vitreous Zr₂Al₂O₇, reaction Zr-O + NH3 → Zr-NH2 + H-O of one molecule with one Zr-O bond, one 2.03 Å Zr–O bond picked for a low transition state and a low product, attacked Zr bonded to 7 O, leaving O bonded to 1 Al and 2 Zr at 104° and 129° to the bond by transition-state theory on r²SCAN+rVV10 (remark: not checked against measurements; a learned potential made the glass; other bonds change too; the search is unsure in glasses with a metal; the attacked bond doesn't fully break; no tunnelling or back reaction) → log₁₀ of the pseudo-first-order rate constant per bond in s⁻¹, in equilibrium with gas at 1 bar and 400 °C -4.0, log₁₀ of the pseudo-first-order rate constant per bond in s⁻¹, in equilibrium with gas at 1 bar and 900 °C -0.3